{"formula": "t-HfO2 (112) slab in vacuum (P42/nmc, 8 cation layers)", "case": "indexed on a 3.6 × 3.6 × 5.2 Å cell, at +3% biaxial strain, bare", "xc": "r2SCAN+rVV10", "remark": "this method missed its lab check; it may have no barrier to the lower form; only metastable", "relative change in interlayer spacing from the bulk value for cation layers 1 and 2 (layer 1 at the surface, mean of the two faces) [%]": -23.7, "relative change in interlayer spacing from the bulk value for cation layers 2 and 3 (layer 1 at the surface, mean of the two faces) [%]": 9.0, "relative change in interlayer spacing from the bulk value for cation layers 3 and 4 (layer 1 at the surface, mean of the two faces) [%]": -2.8, "relative change in interlayer spacing from the bulk value for cation layers 4 and 5 (layer 1 at the surface, mean of the two faces) [%]": -0.1}